Calculated properties

Task: estimate the MS-B86bl result for CaPt2BP [I4mm] (on the lattice of CaCo2BP).
Answer: N(E) within ~0.2 eV of EF 0.319 states/eV per atom

Task: estimate the HSE06 result for NbMoIr2Al4 [P-4m2].
Answer: N(E) within ~0.2 eV of EF 0.254 states/eV per atom

Q: What does vdW-DF2 give for PbSi3 [Fmm2] (in the unit cell of SnSi3)?
A: The N(E) within ~0.2 eV of EF is 0.039 states/eV per atom.

Q: What does LDA give for Pt3Te5Se [R3] (remark: doubtful)?
A: The N(E) within ~0.2 eV of EF is 0.433 states/eV per atom.

Task: estimate the LDA result for BaSrCu2As2 [P-3m1].
Answer: N(E) within ~0.2 eV of EF 0.151 states/eV per atom

Task: estimate the GGA-PBEsol result for HfNi4Al3 [P4/mmm].
Answer: N(E) within ~0.2 eV of EF 0.487 states/eV per atom, GH 68.75 GPa, isotropic Young's modulus in the Voigt–Reuss–Hill (VRH) scheme 181.8 GPa, elastic constant C11 280.5 GPa, elastic constant C12 77.56 GPa and elastic constant C13 149.4 GPa

Q: What does r²SCAN give for MgScZr [P3m1]?
A: The N(E) within ~0.2 eV of EF is 1.052 states/eV per atom, the polarization-averaged intraband plasma energy is 2.572 eV, the bare in-plane plasma frequency ωp,ab is 2.885 eV, the c-axis Drude plasma frequency is 1.791 eV, the mean ρ0 × λ over crystal directions is 18.78 10⁻¹⁶ Ω m² and the ρλ perpendicular to the c-axis is 15.23 10⁻¹⁶ Ω m².

Q: What does r²SCAN+D3(BJ) give for Hf6TeSe3 [Amm2]?
A: The N(E) within ~0.2 eV of EF is 0.319 states/eV per atom.

Q: What does r²SCAN give for CaGa3 [Pm-3m]?
A: The N(E) within ~0.2 eV of EF is 0.364 states/eV per atom, the average electron speed at the Fermi level is 10.42 10⁵ m/s, the polarization-averaged intraband plasma energy is 7.716 eV and the mean ρ0 × λ over crystal directions is 9.228 10⁻¹⁶ Ω m².

Task: estimate the rVV10 result for HfWPtS6 [P3m1].
Answer: N(E) within ~0.2 eV of EF 0.207 states/eV per atom, GH 30.07 GPa, isotropic Young's modulus in the Voigt–Reuss–Hill (VRH) scheme 74.23 GPa, elastic constant C11 152.9 GPa, elastic constant C12 36.04 GPa and elastic constant C13 18.33 GPa

Task: estimate the GGA-PBEsol result for CdAu2Sn [Fm-3m].
Answer: N(E) within ~0.2 eV of EF 0.388 states/eV per atom, average electron speed at the Fermi level 11.04 10⁵ m/s, elastic constant C11 91.46 GPa, elastic constant C12 96.26 GPa, elastic constant C44 -1.46 GPa and polarization-averaged intraband plasma energy 8.111 eV

Q: What does HISS give for Mo2Si3C5 [R3m] (-0.5% uniaxial strain along [0001])?
A: The N(E) within ~0.2 eV of EF is 0.212 states/eV per atom, the strain energy per atom is 0.411 meV per atom and the uniaxial stress (+ tensile, − compressive) is -2.334 GPa.

Task: estimate the LDA result for ZrIn2 [Fddd].
Answer: N(E) within ~0.2 eV of EF 1.033 states/eV per atom

Q: What does r²SCAN+SOC give for Ag5Al [P-62m]?
A: The N(E) within ~0.2 eV of EF is 0.254 states/eV per atom.

Q: What does r²SCAN give for Ba2CuN2 [I4/mmm] (in the unit cell of Ca2CuN2)?
A: The N(E) within ~0.2 eV of EF is 0.317 states/eV per atom, the polarization-averaged intraband plasma energy is 4.499 eV, the bare in-plane plasma frequency ωp,ab is 5.348 eV, the c-axis Drude plasma frequency is 1.875 eV, the mean ρ0 × λ over crystal directions is 15.67 10⁻¹⁶ Ω m² and the ρλ perpendicular to the c-axis is 11.44 10⁻¹⁶ Ω m².

Task: estimate the optB88-vdW result for NbSi2C3 [P3m1].
Answer: N(E) within ~0.2 eV of EF 0.510 states/eV per atom

Q: What does LDA give for WRuSi2 [P-6m2]?
A: The N(E) within ~0.2 eV of EF is 0.465 states/eV per atom and the average electron speed at the Fermi level is 4.021 10⁵ m/s.

Q: What does r²SCAN give for Nb2TiSiC4 [P3m1]?
A: The N(E) within ~0.2 eV of EF is 0.460 states/eV per atom.

Task: estimate the MS-B86bl result for HfAu [P4/nmm] (on the lattice of TaAu).
Answer: N(E) within ~0.2 eV of EF 0.602 states/eV per atom

Q: What does SG4 give for MgZr2Si [P4/mmm] (in the unit cell of MgZr2Ga)?
A: The N(E) within ~0.2 eV of EF is 0.901 states/eV per atom and the average electron speed at the Fermi level is 3.550 10⁵ m/s.

Q: What does r²SCAN+rVV10 give for V3Mo5 [P4/mmm] (at 4 GPa) (remark: doubtful: the average over energy may be far from the value at the Fermi level itself, and can even change the other way)?
A: The N(E) within ~0.2 eV of EF is 0.534 states/eV per atom.

Task: estimate the HSE06 result for LaCa4Mg [P4/mmm] (in the unit cell of SrCa4Mg).
Answer: N(E) within ~0.2 eV of EF 1.140 states/eV per atom

Task: estimate the r²SCAN+D4 result for CaGa3Al [I4mm] (at 2 GPa).
Answer: N(E) within ~0.2 eV of EF 0.169 states/eV per atom

Q: What does LAK give for Ti2Rh [I4/mmm] ((001) in-plane biaxial strain of -3.6%, no out-of-plane cell relaxation) (remark: doubtful: the average over energy may be far from the value at the Fermi level itself, and can even change the other way)?
A: The N(E) within ~0.2 eV of EF is 0.391 states/eV per atom.

Task: estimate the WC result for Ba2TaSnO6 [P4/mmm] (+1.5% uniaxial strain along [110]).
Answer: N(E) within ~0.2 eV of EF 0.102 states/eV per atom, strain energy per atom 2.032 meV per atom and uniaxial stress (+ tensile, − compressive) 3.121 GPa

Q: What does r²SCAN give for orthorhombic RuB2 (+0.5% (010) biaxial strain)?
A: The N(E) within ~0.2 eV of EF is 0.198 states/eV per atom, the polarization-averaged intraband plasma energy is 3.620 eV, the mean ρ0 × λ over crystal directions is 19.68 10⁻¹⁶ Ω m², the strain energy per atom is 0.895 meV per atom and the average in-plane stress (tensile positive) is 3.104 GPa.

Q: What does LDA+U give for Gd3ScO [Pm-3m] (+2.4% biaxial strain in the (001) plane) (remark: not the ground state)?
A: The N(E) within ~0.2 eV of EF is 0.894 states/eV per atom, the spin polarization around the Fermi energy is -15.62 %, the highest spin magnetic moment among all atomic sites is 6.988 μ_B, the strain energy per atom is 9.020 meV per atom and the average in-plane stress (tensile positive) is 2.763 GPa.

Q: What does LDA give for Mg2ScPd3 [P4/mmm]?
A: The N(E) within ~0.2 eV of EF is 0.454 states/eV per atom.

Q: What does HSE06 give for RuPdSi2 [Fm-3m]?
A: The N(E) within ~0.2 eV of EF is 0.677 states/eV per atom, the average electron speed at the Fermi level is 4.934 10⁵ m/s, the elastic constant C11 is 164.8 GPa, the elastic constant C12 is 250.9 GPa and the elastic constant C44 is 44.48 GPa.

Task: estimate the OFR2 result for CaZnSn [P63mc] (at 0.5 GPa).
Answer: N(E) within ~0.2 eV of EF 0.096 states/eV per atom

Task: estimate the mBEEF result for Ge5C3 [R3m] (in the unit cell of Si5C3).
Answer: N(E) within ~0.2 eV of EF 0.166 states/eV per atom

Q: What does MS-PBEl give for MAX-phase V2GaC (+3.6% uniaxial deformation along [11-20])?
A: The N(E) within ~0.2 eV of EF is 0.602 states/eV per atom, the strain energy per atom is 12.35 meV per atom and the uniaxial stress (+ tensile, − compressive) is 8.214 GPa.